DFT results

compound & symmetry & method & hole Frohlich coupling & hole polaron binding [meV] & hole polaron mass [m_e] & mean longitudinal polar phonon [meV] \\
\hline
InAlSb2 & P-4m2 & r²SCAN+rVV10 and r²SCAN & 0.127 & 3.3 & 0.28 & 26 \\
monoclinic PtSnSe$_{4}$ & No. 12 & r²SCAN+rVV10 and r²SCAN & 0.375 & 7.5 & 0.40 & 20 \\